{"formula": "PtAg4", "sg": "R-3m", "xc": "r²SCAN", "worst-axis resistivity scaling figure of merit ρ_0 × λ [×10⁻¹⁶ Ω m²]": 15.0}
{"formula": "Al₂MgZr", "sg": "P4/mmm", "xc": "r²SCAN", "worst-axis resistivity scaling figure of merit ρ_0 × λ [×10⁻¹⁶ Ω m²]": 17.5}
{"formula": "Hf₅Sn₃Zn", "sg": "P6₃/mcm", "xc": "r²SCAN", "worst-axis resistivity scaling figure of merit ρ_0 × λ [×10⁻¹⁶ Ω m²]": 36.0}
{"formula": "RhIr", "sg": "I41/amd", "xc": "r²SCAN", "worst-axis resistivity scaling figure of merit ρ_0 × λ [×10⁻¹⁶ Ω m²]": 4.93}
{"formula": "Ag₂AuGe", "sg": "C2/c", "xc": "r²SCAN", "worst-axis resistivity scaling figure of merit ρ_0 × λ [×10⁻¹⁶ Ω m²]": 15.8}
{"formula": "Ca₂Ir₅Si₄", "sg": "Fmmm", "xc": "r²SCAN", "worst-axis resistivity scaling figure of merit ρ_0 × λ [×10⁻¹⁶ Ω m²]": 49.3}
{"formula": "As₃GeLa₂Rh₄", "sg": "P-4m2", "xc": "r²SCAN", "worst-axis resistivity scaling figure of merit ρ_0 × λ [×10⁻¹⁶ Ω m²]": 51.9, "current spin polarization [%]": 5}
{"formula": "Ca₃Cu₂Sn₄", "sg": "C2/m", "xc": "r²SCAN", "worst-axis resistivity scaling figure of merit ρ_0 × λ [×10⁻¹⁶ Ω m²]": 53.6}
{"formula": "GaGe₃La₂Ni₄", "sg": "P-4m2", "xc": "r²SCAN", "worst-axis resistivity scaling figure of merit ρ_0 × λ [×10⁻¹⁶ Ω m²]": 26.9}
{"formula": "La₂MgSn₂", "sg": "P4/mbm", "xc": "r²SCAN", "worst-axis resistivity scaling figure of merit ρ_0 × λ [×10⁻¹⁶ Ω m²]": 41.4}
{"formula": "Fe₄NiPd₂Pt₂", "sg": "C2/m", "xc": "r²SCAN", "worst-axis resistivity scaling figure of merit ρ_0 × λ [×10⁻¹⁶ Ω m²]": 16.1, "current spin polarization [%]": 70}
{"formula": "HgSe₈Sn₄", "sg": "R-3m", "xc": "r²SCAN+rVV10", "worst-axis resistivity scaling figure of merit ρ_0 × λ [×10⁻¹⁶ Ω m²]": 47.6}